{"formula": "IrNi2Sn", "sg": "P4/mmm", "xc": "TASK", "theoretical band gap [eV]": 0.0}
{"formula": "alpha′-Ag3In", "sg": "Pm-3m, no. 221", "xc": "optPBE-vdW", "theoretical band gap [eV]": 0.0}
{"formula": "RbCuGeF6", "sg": "P312", "xc": "HSE06", "theoretical band gap [eV]": 3.1}
{"formula": "Al2 Ba1 O6 Zr1", "sg": "R32, no. 155", "xc": "r2SCAN+rVV10", "theoretical band gap [eV]": 3.5}